| crystal | space group | case | functional | remark | formation energy E_f [eV] |
|---|---|---|---|---|---|
| intermetallic Ir4Pt5 | I4/mmm | neutral Pt vacancy (V_Pt) (next to 4 Ir and 8 Pt), in the iridium-rich limit, using a cell of 27 atoms | MS0 | doubtful: it includes the strain energy of another functional's geometry | 1.4 |
| Ga8N3P3Sb2 | Pm | neutral Ga vacancy (V_Ga) (site 2 of 8), 32-atom supercell, elemental reference states | HSE06 | doubtful: it includes the strain energy of another functional's geometry | 2.5 |
| strontium platinum zinc germanide Sr2PtZn3Ge4 | P-4m2 | neutral Pt-on-Ge antisite (Pt_Ge) (site 1 of 3), 30-atom supercell, elemental reference states | TM | doubtful: it includes the strain energy of another functional's geometry | -0.4 |
| CaMg4Ir | Pmma | neutral Ir vacancy, 24-atom cell, from the pure elements | PBEsol | - | 1.5 |
| Sr3Pt4Ga7 | P-1 | neutral Pt vacancy (5-fold site), 28-atom cell, from the pure elements | r2SCAN | - | 2.3 |
| yttrium ruthenium iodide Y6RuI10 | P-1 | neutral Y interstitial (Y_i), 34-atom supercell, elemental reference states | HSE06 | doubtful: it includes the strain energy of another functional's geometry | 0.8 |
| In3As2Sb | P-3m1 | neutral As-on-In antisite (As_In) (next to 6 As), 24-atom supercell, elemental reference states | PET-MAD-S 1.6 (machine-learned potential) | - | 0.9 |
| MgZn2O3 | I-4m2 | neutral O vacancy (next to 2 Mg and 2 Zn), 30-atom cell, from the pure elements | optB88-vdW | doubtful: it includes the strain energy of another functional's geometry | 5.2 |